At the DFT (PBEsol) level, trigonal ordered Cd0.5Zn0.5O in P3m1, trigonal shows a volume of 13.8 Å^3/atom.